- amorphous In-Ga-Zn oxide (In:Ga:Zn = 1:3:2), O atom (bonded to 1 In, 1 Ga and 1 Zn at 1.88 to 2.10 Å), defect-free, quenched sample 2: HSE06 on r²SCAN geometries (remark: such values missed their lab check; a learned potential made the glass) C_Q(¹⁷O) 5.42 MHz
- amorphous In-Ga-Zn-O (In:Ga:Zn = 4:2:3), O atom (bonded to 1 In and 3 Zn at 1.93 to 2.14 Å), quenched, defect-free, sample ID 6: LAK on r²SCAN geometries (remark: such values missed their lab check; a learned potential made the glass) C_Q(¹⁷O) -1.72 MHz
- amorphous In-Ga-Zn-O (In:Ga:Zn = 1:1:4), O atom (bonded to 1 In and 2 Zn; to 1 In and 3 Zn without the defect; 1.64 Å from the defect) at interstitial H (charge +1; as a hydroxyl; nearest metals Zn at 2.4 Å, Zn at 2.4 Å, Zn at 2.5 Å, Zn at 2.7 Å and Zn at 2.8 Å): DFT (r2SCAN) (remark: such values missed their lab check; a learned potential made the glass; the sign means little, as η is near 1) C_Q(¹⁷O) 4.07 MHz, asymmetry parameter η of the electric field gradient tensor 0.98
- a-InGaZnO$_4$ cooled at a rate of 3 × 10¹² K/s, O atom (bonded to 2 In, 1 Ga and 1 Zn; to 1 In, 1 Ga and 1 Zn without the defect; 2.44 Å from the defect) at interstitial H (charge -1; as H on metal; nearest metals In at 1.8 Å, Zn at 1.9 Å, Zn at 2.1 Å, Zn at 2.3 Å and In at 3.2 Å): HSE06 on r²SCAN geometries (remark: such values missed their lab check; a learned potential made the glass; usually not the lowest form at this charge; includes a lasting rearrangement of the glass) C_Q(¹⁷O) 4.07 MHz
- amorphous In-Ga-O with In:Ga = 1:5, O atom (bonded to 3 Ga; 2.70 Å from the defect) at an O vacancy holding one H (charge +1; as H on metal; the missing O was bonded to 3 Ga; nearest metals Ga at 1.8 Å, Ga at 1.8 Å, Ga at 2.2 Å, Ga at 3.5 Å and Ga at 3.9 Å): LAK on r²SCAN geometries (remark: such values missed their lab check; a learned potential made the glass) C_Q(¹⁷O) 4.66 MHz
- amorphous In-Ga oxide (In:Ga = 1:1), O atom (bonded to 2 In and 1 Ga at 1.87 to 2.11 Å), defect-free, quenched sample 4: r²SCAN with semicore states (remark: such values missed their lab check; a learned potential made the glass) C_Q(¹⁷O) 6.42 MHz
- amorphous In-Ga-Zn-O (In:Ga:Zn = 1:4:1), O atom (bonded to 1 In, 1 Ga and 1 Zn; 2.76 Å from the defect) at an O vacancy holding one H (charge +1; as H on metal; the missing O was bonded to 3 Ga; nearest metals Ga at 1.8 Å, Ga at 2.0 Å, Ga at 2.1 Å, Ga at 2.8 Å and Ga at 3.4 Å): DFT (r2SCAN) (remark: such values missed their lab check; a learned potential made the glass) C_Q(¹⁷O) 3.71 MHz, asymmetry parameter η of the electric field gradient tensor 0.61
- amorphous In-Ga-O with In:Ga = 1:2, O atom (bonded to 1 In and 2 Ga; 3.95 Å from the defect) at an O vacancy (charge 0; the missing O was bonded to 1 In and 3 Ga; nearest metals In at 1.8 Å, Ga at 1.9 Å, Ga at 2.3 Å, Ga at 2.3 Å and Ga at 3.2 Å): LAK on r²SCAN geometries (remark: such values missed their lab check; a learned potential made the glass) C_Q(¹⁷O) 2.84 MHz